RbK3Na4S4 [I4mm], +3.6% shear strain between [100] and [001] / PBEsol / static dielectric constant κ 9.0
I4PbRb2 [No. 12] / PBEsol / static dielectric constant κ 12.0
Br2F2KRb [No. 63], under biaxial strain of +1.5% in the (100) plane / r2SCAN / static dielectric constant κ 9.3
Cd2In6O12Sr2Te [No. 42] / PBEsol (remark: doubtful) / static dielectric constant κ 9.7
InN4ScY2 [No. 47] / PBEsol (remark: doubtful: two programs disagree under PBEsol) / static dielectric constant κ 177.4
silver tetracyanoborate (AgBC4N4) [No. 215], under uniaxial strain of -1% in the [001] direction / PBEsol / static dielectric constant κ 3.0
SrTiF6 [R-3m] / r2SCAN / static dielectric constant κ 14.5
BaCaOSe [No. 186] / PBEsol / static dielectric constant κ 10.4
Ag2Cl6PbSn [No. 146] / PBEsol / static dielectric constant κ 20.8
potassium hexafluorozirconate (K2ZrF6) [No. 162] / r2SCAN / static dielectric constant κ 5.7
Cd2HgMgS4 [No. 6], under uniaxial strain of +1.2% in the [001] direction / r2SCAN / static dielectric constant κ 10.2
Ge2NiPtTi2 [No. 160], under uniaxial strain of +1% in the [0001] direction / PBEsol (remark: doubtful) / static dielectric constant κ 26.8
Na2CdSnS4 [I-4] / r2SCAN+D3(BJ)-ATM / static dielectric constant κ 7.3
Al2Be2NP5Si2 [No. 1], under uniaxial strain of -3.6% in the [100] direction / PBEsol (remark: doubtful) / static dielectric constant κ 13.1
ZnGa2STe3 [P1] / PBEsol (remark: doubtful) / static dielectric constant κ 13.0
CaLi2Rb2Se4Zn [No. 21] / r2SCAN+D3(BJ)-ATM / static dielectric constant κ 9.3
CaC2-type barium peroxide, shear strain of +3% between the [001] and [110] directions / PBEsol / static dielectric constant κ 15.9; vs expt.: unstrained BaO2 (I4/mmm): static permittivity 10.7 (298 K, at 2 MHz)
Br6CdRbY [No. 149] / r2SCAN+D3(BJ)-ATM / static dielectric constant κ 6.8
Al4AsPSb2 [No. 25] / PBEsol (remark: doubtful) / static dielectric constant κ 12.6
AcLi2NaP2 [No. 164], under biaxial strain of -3% in the (0001) plane / r2SCAN / static dielectric constant κ 21.6
HgGa2S2Se2 [C2] / r2SCAN / static dielectric constant κ 12.0
Ba2MgSe6SrZn2 [No. 12] / r2SCAN / static dielectric constant κ 12.1
Ge2MgO5 [No. 63] / PBEsol / static dielectric constant κ 12.4
Ga2BP3 [Cmc21], +0.75% uniaxial strain along [010] / PBEsol / static dielectric constant κ 12.4